Computed values

We ran G0W0@ωB97X-D3(BJ)//ωB97X-D3(BJ) on gaseous La(SiMe3)Cl2 (name: dichloro(trimethylsilyl)lanthanum) (remark: not checked against measurements) and found that its negative of the energy of occupied level 1 relative to vacuum, counted from the highest, degenerate levels grouped is 7.8 eV, its negative of the energy of occupied level 2 relative to vacuum, counted from the highest, degenerate levels grouped is 11.0 eV, its negative of the energy of occupied level 3 relative to vacuum, counted from the highest, degenerate levels grouped is 11.0 eV, its negative of the energy of occupied level 4 relative to vacuum, counted from the highest, degenerate levels grouped is 11.4 eV, its negative of the energy of occupied level 5 relative to vacuum, counted from the highest, degenerate levels grouped is 11.5 eV and its negative of the energy of occupied level 6 relative to vacuum, counted from the highest, degenerate levels grouped is 11.9 eV.